Simulation summary

Task: estimate the r²SCAN result for phosphorus trapped by the nitrogen vacancy in cubic ZrN (Fm$\bar{3}$m, no. 225) (P next to 6 Zr).
Answer: shortest P-Zr distance 2.43 Å and distance of P from the nearest ideal N site (a vacated one) 0.00 Å

Q: What does HSE06 give for Fe$_{Al}$ in YAG (Al$_5$Y$_3$O$_{12}$) (Ia$\bar{3}$d, no. 230) (on the 24d site with 4 O neighbours at a mean 1.77 Å) (remark: this method missed its lab check on levels)?
A: The zero phonon line (hole capture at charge -1) is 4.18 eV, the relaxation energy (hole capture at charge -1) is 1.17 eV, the mean phonon energy (hole capture at charge -1) is 77 meV, the lower bound on the Huang Rhys factor (hole capture at charge -1) is 15.3, the classical barrier to nonradiative capture (hole capture at charge -1) is 1.93 eV and the emission peak if radiative (hole capture at charge -1) is 3.01 eV.

Task: estimate the ωB97X-D3(BJ) result for the gas-phase reaction Hf(MeCp)2(CH3)2 + SiF(OH)(OSiH3)2 → Hf(OSiF(OSiH3)2)(MeCp)(CH3)2 + MeCpH (second reactant: a molecular model of a silanol beside a fluoride; surface modeled: silica; MeCpH: 1-methylcyclopentadiene).
Answer: H-O distance (reacting bond in the second reactant) 0.96 Å and H-O Mayer bond order (reacting bond in the second reactant) 0.93

Task: estimate the DLPNO-CCSD(T)/CBS//B3LYP-D4 plus ωB97M-V/SMD solvation result for the aqueous cleavage of the Si-O bond of Si(OH)F2-OSiH3 (a cluster model of SiO2) by H3PO4 (1 further explicit water, etchant at 1 mol/L, associative path) (remark: this method missed its lab check).
Answer: Gibbs energy barrier at 25 °C (largest rise from the reactants or any minimum reached first) 60.8 kJ/mol and log10 of the Eyring rate per bond in s⁻¹ (25 °C, 1 mol/L of etchant) 2.1

Q: What does r2SCAN on r2SCAN+rVV10 geometries give for a surface Ir atom (bonded to H and 9 Ir; level with the adsorbate-free surface's top heavy atom; one of 2 alike) beside reacted dicobalt hexacarbonyl tert-butylacetylene (split into C10H9Co2O4 (on Ir), 2 × CO (on Ir) and H (on Ir)) on clean Ir(111) surface (coverage 0.63 per nm²) (remark: other products may be lower)?
A: The Bader charge of Ir (ground state) is 0.00 e and the Bader charge of Ir (with the core hole, counting its charge) is -0.15 e.

Task: estimate the LAK on r2SCAN geometries result for an O atom (bonded to 3 In and 1 Zn; 3.85 Å from the defect) at interstitial H (charge -1; as H on metal; nearest metals In at 1.8 Å, In at 2.2 Å, In at 2.8 Å, In at 3.0 Å and In at 3.3 Å) in amorphous In-Zn-O with In:Zn = 5:1 (remark: such values missed their lab check; a learned potential made the glass; the structure isn't a minimum in HSE06; usually not the lowest form at this charge).
Answer: quadrupole coupling C_Q of ¹⁷O 1.57 MHz

Q: What does DD-PBE0 on HSE06 geometries give for Sc on Al's site next to Y on Al's site in wurtzite AlN (P63mc) (charge -1, spin 1/2, about C1 symmetry, nucleus: Sc with 4 N at 2.04 to 2.11 Å, part of the defect and with the most spin)?
A: The net spin on the atom (in its Voronoi cell) is 0.341 electrons.

Task: estimate the optB88-vdW//rev-vdW-DF2 result for the reaction Co(iPr-dad)* → Co(CH3CH(CH3)NCHCNCH(CH3)CH3)* + H* on Co/Si-terminated CoSi2(110) (iPr-dad: 1,4-diisopropyl-1,4-diazabutadiene) (remark: this method puts whole depositions too far uphill).
Answer: reaction energy (each species adsorbed separately) 0.28 eV

Q: What does HSE06 on r2SCAN geometries give for an In atom (neighbours O at 2.15, 2.15, 2.16, 2.19, 2.25 and 2.27 Å; nearest metal Ga at 3.24 Å; 3.62 Å from the defect) at an O vacancy with one H 3.4 Å away (charge 0; as H on metal; the missing O was bonded to 3 In and 1 Ga; the metals nearest to the vacant site are In at 1.6 Å, Ga at 2.2 Å, In at 2.3 Å, In at 3.3 Å and Ga at 3.6 Å) in amorphous In-Ga oxide (In:Ga = 1:1) (remark: not checked against measurements; a learned potential made the glass; this method's Ga and In couplings were 30 to 70% too small in two measured radicals; the isotropic part lacks core polarization; this form is never the stable one in HSE06)?
A: The isotropic ¹¹⁵In hyperfine coupling is 29.8 MHz, the principal ¹¹⁵In hyperfine value (smallest in size) is 27.8 MHz, the principal ¹¹⁵In hyperfine value (middle in size) is 28.0 MHz and the principal ¹¹⁵In hyperfine value (largest in size) is 33.8 MHz.

Q: What does PBEsol on r2SCAN geometries give for Mn in solid solution in hexagonal Zr (P6$_3$/mmc, no. 194) (remark: the same calculation in r2SCAN missed its lab check on differences between solutes)?
A: The equilibrium activation energy of diffusion by vacancies, from its most stable site is 3.09 eV.

Task: estimate the r²SCAN result for lanthanum in place of an titanium atom in amorphous TiSi (mean over sites) (remark: not checked against measurements; a learned potential made the glass; only 2 sites gave a value; sites were chosen for an easy hop of the host's atom).
Answer: barrier to hop into a neighbouring Ti vacancy 0.54 eV

Q: What does LDA give for oxygen-deficient Hf$_{0.5}$Zr$_{0.5}$O$_2$ in the antipolar Pbca phase, with 1.56% of oxygen sites empty and no charge compensation (clamped to the polar phase's (111) plane at 0% biaxial strain, in its own lowest orientation, one quasi-random Hf16Zr16O63 cell) (remark: not checked against measurements)?
A: The calculated band gap (counting any defect levels) is 1.39 eV.

Q: What does RPBE give for Pd migration by the vacancy mechanism in Pt (Fm-3m) (path: the lowest for long-range travel, on Pt's site, paired with a vacancy of Pt) (remark: a rival form or path lies close; the same calculation in PBEsol missed its lab check)?
A: The lowest principal value of the saddle's elastic dipole less the ground state's orientation average (positive if it expands the crystal) is 0.4 eV, the middle principal value of the saddle's elastic dipole less the ground state's orientation average (positive if it expands the crystal) is 3.1 eV and the highest principal value of the saddle's elastic dipole less the ground state's orientation average (positive if it expands the crystal) is 9.8 eV.

Q: What does RPBE//rev-vdW-DF2 give for the reaction Cu(dmap)2* → Cu(CH3N(CH3)CH2C(CH3)O)(dmap)* + H* on Al/Cu-terminated η2-CuAl(001) (axes b < c < a) (dmap: 1-dimethylamino-2-propoxide) (remark: it probably has a faster way to split)?
A: The activation barrier from the adsorbed reactant is 1.62 eV and the energy of the transition state relative to the gas-phase reactant is -1.10 eV.

Q: What does harmonic transition-state theory on rev-vdW-DF2 give for Ru(CH3C(CH2)CH3)Cl3(ad) → RuCl3(ad) + CH3C(CH2)CH3(ad) on RuAl(110) (Al/Ru termination) (remark: this method missed its lab check on barriers; the barrier may be far too high, as the path may not begin at the reactant's lowest pose)?
A: The log10 of the forward rate constant in s⁻¹ (200 °C) is 9.4, the log10 of the forward rate constant in s⁻¹ (300 °C) is 10.1, the log10 of the forward rate constant in s⁻¹ (400 °C) is 10.7 and the log10 of the backward rate constant in s⁻¹ (300 °C, per site at unit coverages) is 9.9.

Task: estimate the LAK ΔSCF on r2SCAN geometries result for a metal with a share of the trapped electrons at interstitial H (charge -1; with two electrons trapped on metals) in amorphous InGaZnO4 of low density (4.75 g/cm³) (remark: not checked against measurements; a learned potential made the glass; some sites may ionize in a larger cell; some sites include a lasting rearrangement of the glass; most sites are probably less stable than at charge +1).
Answer: scatter (1σ) of the core-level In 3d binding-energy shift (over 33 sites where that is In) 0.32 eV

Q: What does ωB97X-D3(BJ) give for the product complex of the gas-phase ligand exchange SiF4 + Al(N(CH3)2)3 → SiF3N(CH3)2 + Al(N(CH3)2)2F (singlet)?
A: The Si-F distance (bond that the reaction breaks) is 3.62 Å, the Si-F Mayer bond order (bond that the reaction breaks) is 0.00, the Al-N distance (bond that the reaction breaks) is 1.95 Å, the Al-N Mayer bond order (bond that the reaction breaks) is 0.63, the Si-N distance (bond that the reaction forms) is 1.85 Å and the Si-N Mayer bond order (bond that the reaction forms) is 0.82.

Q: What does DD-r2SCAN give for the (C$_{O}$–Ca$_{Ga}$) defect complex in monoclinic Ga$_2$O$_3$ (in its lowest form at each charge) (remark: the pair may not be bound; its two charges lie on unlike sites or axes; not checked against measurements)?
A: The transition level above valence band (0/-2) is 4.39 eV, the pressure coefficient of the transition level's height above the valence band (0/-2) is 26 meV/GPa and the pressure coefficient of the transition level's depth below the conduction band (0/-2) is 19 meV/GPa.

Q: What does HSE06-D3(BJ)//r2SCAN+rVV10 give for the reaction Y* + 3 HCl(g) + 2 N2H4(g) → Y vacancy holding 3 H + YCl3(N2H4)2(g) at a top Y atom (originally bonded to 5 O) on bare bixbyite Y2O3(111) (1.94 nm² cell) (remark: not checked against measurements)?
A: The overall reaction energy per atom removed is -3.02 eV.

Task: estimate the r2SCAN-D4/SMD//B3LYP-D4 result for the aqueous cleavage of the Ge-Si bond of Ge(SiH3)2(OH)-SiH3 (a cluster model of SiGe) by HF2⁻ with NH4⁺ (3 further explicit waters, etchant at 1 mol/L, its parts already together, direct path with no adduct) (remark: this method missed its lab check; no saddle was found, so a constrained structure stands in for it; in ωB97M-V/SMD it lies below a neighboring minimum, so is no barrier from that side).
Answer: Gibbs energy of the first transition state relative to the separated reactants (Ge-F forms and Ge-Si breaks, 25 °C) 151.9 kJ/mol

Q: What does HSE06 give for Ga on Be's site next to a vacancy of Be in wurtzite BeO (P63mc) (in the lowest form on its migration path) (remark: a rival form or path lies close; not checked against measurements)?
A: The lowest principal value of the elastic dipole (positive if it expands the crystal) (charge -1, Fermi level at the valence band top) is 4.7 eV, the middle principal value of the elastic dipole (positive if it expands the crystal) (charge -1, Fermi level at the valence band top) is 20.5 eV and the highest principal value of the elastic dipole (positive if it expands the crystal) (charge -1, Fermi level at the valence band top) is 21.0 eV.

Q: What does HISS give for Ca on Ga's site next to P on N's site in wurtzite GaN (P63mc) (net spin 1 μB at charge 0 and 0 μB at charge -1) (remark: the pair isn't bound at some charges; such values missed their lab check)?
A: The vertical emission energy if radiative (electron capture at charge 0) is 1.99 eV, the vertical photoionization energy (electron release from charge -1) is 3.19 eV, the vertical emission energy if radiative (hole capture at charge -1) is 0.87 eV and the vertical photoionization energy (hole release from charge 0) is 2.07 eV.

Task: estimate the LAK on r2SCAN geometries result for an O atom (bonded to 4 In; 2.84 Å from the defect) at an O vacancy (charge +2; the missing O was bonded to 3 In; nearest metals In at 2.4 Å, In at 2.5 Å, Zn at 2.8 Å, In at 3.2 Å and In at 3.4 Å) in amorphous In-Zn-O with In:Zn = 2:1 (remark: such values missed their lab check; a learned potential made the glass).
Answer: quadrupole coupling C_Q of ¹⁷O 3.24 MHz

Q: What does DD-PBE0 on HSE06 geometries give for Ni$_{Si}$ in sinoite (Si$_2$N$_2$O) (charge -1, spin 3/2, about C1 symmetry, nucleus: Ni with 1 O at 1.78 Å and 3 N at 1.87 to 1.88 Å, part of the defect and with the most spin) (remark: not checked against measurements)?
A: The quadrupole coupling eQVzz/h of ⁶¹Ni is 23.2 MHz.

Q: What does RPBE + defect scattering theory give for Cl at a vacancy of Al near Al on Cu's site in tetragonal Al$_2$Cu (I4/mcm, no. 140) (remark: not checked against measurements)?
A: The residual resistivity in the dilute limit (averaged over directions) is 13.2 μΩ cm per at.%.

Task: estimate the HSE06 result for Al on Zr's site next to F on O's site in HfZrO4 (Pc) (polar orthorhombic phase, Hf and Zr in alternate (001) planes, charge +1, spin 1/2, on the O site with 2 Hf and 1 Zr at a mean 2.11 Å, about C1 symmetry, nucleus: Al with 5 O at 1.87 to 1.97 Å, part of the defect, 1.89 Å from the atom with the most spin) (remark: a lower, rearranged state exists).
Answer: quadrupole coupling eQVzz/h of ²⁷Al 10.7 MHz, field-gradient asymmetry η 0.15, net spin on the atom (in its Voronoi cell) -0.011 electrons, net s spin on the atom (in its PAW sphere) -0.004 electrons, net p spin on the atom (in its PAW sphere) -0.005 electrons and net d spin on the atom (in its PAW sphere) -0.002 electrons

Task: estimate the PBEsol on HSE06 geometries result for the (W$_{Hf}$–O$_{i}$) defect complex in monoclinic HfO$_2$ (charge +1, spin 1/2, about C1 symmetry, nucleus: O with 3 Hf at 2.03 to 2.17 Å, 2.58 Å from the atom with the most spin) (remark: this charge is never the stable one; the sign means little, as η is near 1).
Answer: quadrupole coupling eQVzz/h of ¹⁷O 0.55 MHz

Task: estimate the RPBE//rev-vdW-DF2 result for the conversion of cyclo[CH(SiH$_3$)CHCHCHCH]* to cyclo[CH(SiH$_2$)CHCHCHCH]* plus H* on the (210)-oriented, Si-terminated HfSi slab (axes b < c < a) (remark: the saddle has no imaginary mode on a rigid slab).
Answer: activation barrier from the adsorbed reactant 0.49 eV and energy of the transition state relative to the gas-phase reactant -0.11 eV

Task: estimate the r2SCAN on HSE06 geometries result for O on N's site next to a vacancy of B in h-BN (P63/mmc) (at the measured lattice, charge 0, spin 1, about C2v symmetry, nucleus: N with 2 B at 1.40 Å, with the most spin, mean of 2 alike) (remark: in a test radical the isotropic part was over 25% off the all-electron value).
Answer: isotropic ¹⁴N hyperfine coupling a 48.6 MHz and axial ¹⁴N hyperfine coupling b (A∥ = a + 2b) 20.6 MHz

Task: estimate the HSE06 + transition-state theory with a kT/h prefactor result for a Si dangling bond with three Si back-bonds in the near-interface region of Si(001) covered by HfO$_2$ (0.7 Å into the Si from interface 2, the lower (001) face of Si against HfO2, total charge 0, reaction: Si-H + NH3 → Si-NH2 + H2) (remark: one path at one site in one model; an end point may not be fully relaxed; more than one step, with one saddle converged; the products have a lower arrangement; not checked against measurements).
Answer: log10 of the zero-point-corrected reverse rate per second (at 125 °C) -2.9 and log10 of the zero-point-corrected reverse rate per second (at 400 °C) 3.8

Task: estimate the HISS result for a Si dangling bond (backed by three O) with added OH near the interface of SiO2 on Si(001) (model 2) (2.6 Å into the amorphous SiO2 from interface 1) (remark: one site in one model; the site was built around H, so may be tight; a lower structure may be missing; its depth differs with its charge; not checked against measurements).
Answer: passivation reaction energy (negative if exothermic) exchanging atoms with O2 molecules and H2 molecules (Fermi level at mid-gap of Si) -5.81 eV and passivation reaction energy (negative if exothermic) from H2O, releasing 1/2 H2 (Fermi level at mid-gap of Si) -3.05 eV

Q: What does r²SCAN give for titanium-doped GeO$_2$ in the rutile (P42/mnm) structure (Ti on 2.08% of Ge sites, 7.5×10²⁰ Ti atoms per cm³) (periodic array of neutral dopants, at the undoped r2SCAN lattice, no spin-orbit coupling) (remark: not checked against measurements)?
A: The mean energy of the second-lowest Ti d level in the conduction band (above the valence band edge) is 3.35 eV, the bottom of the second-lowest Ti d level in the conduction band (above the valence band edge) is 3.26 eV, the top of the second-lowest Ti d level in the conduction band (above the valence band edge) is 3.43 eV, the filling of the second-lowest Ti d level in the conduction band is 0.0 % and the share on Ti of the second-lowest Ti d level in the conduction band is 83 %.